Crystal & Case & Theory & Remark & ΔE$_a$,app (covered − clean), with gas-phase reference states [eV] \\
\hline
the reaction Ir(CH2CHCH2)3* + O* → Ir(CH2CHCH2)2(CH2CHCH)* + OH* on Ir(111) precovered with 5.0 O per nm² & 1.61 nm² cell & optB88-vdW//rev-vdW-DF2 & the same calculation in rev-vdW-DF2 missed its lab check on clean surfaces' barriers; the barrier may be too high, as the path starts above the reactants' lowest state; the clean surface's cell may differ in width; it binds differently on the clean surface & 0.57 \\
reaction Ru(C6H6)(chd)* → Ru(cyclo[CH2CHCHCHCHCH])(C6H6)* + H* on Ru(10-15) precovered with 5.9 O per nm² & 1.69 nm² cell, chd: 1,3-cyclohexadiene & RPBE//rev-vdW-DF2 & the barrier may be far too high, as the path may not begin at the reactant's lowest pose; the layer rearranges into a higher form than its reference, and a lower one may exist; the search may have missed a lower arrangement of the layer; the barrier may be too low, as DFT didn't follow the whole path; the clean surface's value is doubtful & 0.80 \\